| Formula | Symmetry | Functional | Remark | Result |
|---|---|---|---|---|
| LiSmGe2 | Pnma | r2SCAN meta-GGA | - | imaginary dielectric function ε_2 (interband only) at 3 eV 17; imaginary dielectric function ε_2 (interband only) at 5 eV 9.8 |
| Y2Pd2Pt4Si | I4/mmm | r2SCAN meta-GGA | - | calculated E_gap 0.00 eV |
| NaAg3O2 | Ibam | r²SCAN + SOC | - | energy separation of the spin-split valence bands 0.00 meV; valence-band spin-splitting constant 0.00 eV Å; CB spin splitting 0.00 meV; k-linear conduction-band spin-splitting coefficient 0.00 eV Å |
| Au₄GaSnSb₂ | I4/mmm, no. 139 | r2SCAN meta-GGA | - | minimum Au–Ga interatomic distance 2.68 Å; minimum Au–Sb interatomic distance 2.81 Å; minimum Au–Sn interatomic distance 2.81 Å |
| RaSrCuO3 | C2/m | r2SCAN meta-GGA | - | electron DOS effective mass 6.8 m0; effective DOS N_c (T = 300 K) 4.5e+20 cm^-3; energy offset of the next same-spin conduction band 0.00 eV; hole effective mass m_p* 0.77 m0; valence band DOS mass 5.2 m0; valence band effective density of states N_v at 300 K 3e+20 cm^-3 |
| Ni3Zn2P | R-3m | r2SCAN meta-GGA | - | magnitude of e²qQ/h at the Zn site 15.1 MHz; highest-frequency Zn NQR line 4.53 MHz; zz component of the P electric-field-gradient tensor in its principal axis system -4.31 ×10²¹ V/m²; EFG asymmetry parameter η at the P site 0.00 |
| Sr₃Pt₄Sb₄ | Immm, no. 71 | r²SCAN+rVV10 | - | (ρλ)_max (worst transport axis) 30.0 ×10⁻¹⁶ Ω m² |
| W5Al | Cmmm | r2SCAN meta-GGA | - | imaginary dielectric function ε_2 (interband only) at 0.5 eV 60; imaginary dielectric function ε_2 (interband only) at 0.75 eV 50; imaginary dielectric function ε_2 (interband only) at 1 eV 41; imaginary dielectric function ε_2 (interband only) at 1.25 eV 32; imaginary dielectric function ε_2 (interband only) at 1.5 eV 27; imaginary dielectric function ε_2 (interband only) at 2 eV 34 |
| KCr(PO4)F | Pna21 | r²SCAN+U | - | minimum P–O interatomic distance 1.53 Å; minimum Cr–O interatomic distance 1.92 Å; minimum Cr–F interatomic distance 1.94 Å; minimum K–F interatomic distance 2.65 Å |
| Sr₈AuZn₂ | P1̄, no. 2 | r2SCAN meta-GGA | - | bandgap calculated with spin–orbit coupling (SOC) 0.00 eV |
| Ba4Pd3Zn | Pmm2 | r2SCAN meta-GGA | metallic, and in good metals electrons carry most of the heat | ratio of bulk modulus to shear modulus 2.39; longitudinal elastic wave velocity (v_l) 2.64 km s⁻¹; shear-wave speed c_s 1.37 km s⁻¹; mean sound velocity v_m 1.53 km s⁻¹; Θ_D 144 K; minimum lattice contribution to the thermal conductivity 0.30 W/(m K) |
| La3Ir2 | R-3 | r2SCAN meta-GGA | - | ΔH_f -0.73 eV atom⁻¹ |